Simulation summary

Mg$_4$HfPd$_{15}$ (P4/mmm) by r2SCAN => bulk modulus B 150 GPa